DFT results

## Th2Te5 (space group P42/nmc)
r2SCAN+rVV10 results
total magnetic moment per atom: 0.00 μB per atom

## Fe2BO4 (space group Pnma)
DFT (r2SCAN) results
total magnetic moment per atom: 0.00 μB per atom

## BeCr2O4 (space group Fd-3m)
r2SCAN+U results
total magnetic moment per atom: 0.00 μB per atom

## CaOsRh2B2 (space group Cmmm)
DFT (r2SCAN) results
remark: the magnetic order is undecided
total magnetic moment per atom: 0.00 μB per atom

## Rb2CuAsSe4 (space group Fddd)
r2SCAN+rVV10 results
total magnetic moment per atom: 0.00 μB per atom

## ThS2I2 (space group C2/m)
r2SCAN+rVV10 results
total magnetic moment per atom: 0.00 μB per atom

## KAu4In4 (space group I4/m)
DFT (r2SCAN) results
total magnetic moment per atom: 0.00 μB per atom

## UFeSi2 (space group P21/m)
DFT (r2SCAN) results
total magnetic moment per atom: 0.00 μB per atom